DFT results

orthorhombic TaWSi4(010) surface (space group Cmmm), film 15.9 angstroms in thickness | PBE (remark: doubtful: it includes the strain energy of another functional's geometry) | surface energy γ 2.27 J m-2
SrCaTi2O6 (space group I-42m), (100) surface, 8.1 Å film | PBEsol | surface energy γ 1.08 J m-2
LiCuO (space group I4/mmm), (110) surface, 18.1 Å film | PBE | surface energy γ 0.31 J m-2
KNa2AuO2 (space group Pnnm), (001) surface, 7.9 Å film | PBE+D3 (remark: doubtful: it includes the strain energy of another functional's geometry) | surface energy γ 0.75 J m-2
Cu2O (space group Pn-3m), (111) surface, 4.9 Å film | PET-OMat-S (machine-learned potential) | surface energy γ 0.81 J m-2
orthorhombic RuFe2(100) surface (space group Fmmm), film 7.2 angstroms in thickness | PET-OMat-S (machine-learned potential) | surface energy γ 2.52 J m-2
orthorhombic CoPdNiSi6(100) surface (space group Imm2), film 7.7 angstroms in thickness | r2SCAN | surface energy γ 1.32 J m-2
hexagonal KMgAs(11-20) surface (space group P63mc), film 4.5 angstroms in thickness | PET-OMat-S (machine-learned potential) | surface energy γ 0.35 J m-2
trigonal Si2CGe(11-20) surface (space group P3m1), film 8.6 angstroms in thickness | LDA (remark: doubtful: it includes the strain energy of another functional's geometry) | surface energy γ 0.50 J m-2
PtCu5 (space group C2/m), (010) surface, 11.8 Å film | MACE-MPA-0 (machine-learned potential) | surface energy γ 1.41 J m-2
trigonal AuGaTe2(11-20) surface (space group P3m1), film 4.4 angstroms in thickness | PET-OMat-S (machine-learned potential) | surface energy γ 0.04 J m-2
RbC8 (space group P6/mmm), (10-10) surface, 17.2 Å film | PET-MAD-S 1.6 (machine-learned potential) | surface energy γ 2.60 J m-2
LiC (space group Immm), (010) surface, 16.9 Å film | PBEsol | surface energy γ 0.93 J m-2
ilmenite cadmium metatitanate(10-11) surface (space group R-3), film 17.3 angstroms in thickness | PET-OMat-S (machine-learned potential) | surface energy γ 0.90 J m-2
cubic sodium tetraselenoantimonate(001) surface, film 7.4 angstroms in thickness | PBEsol | surface energy γ 0.23 J m-2
fully lithiated graphite (LiC6), (10-10) surface, film 7.5 angstroms in thickness | PBEsol | surface energy γ 4.05 J m-2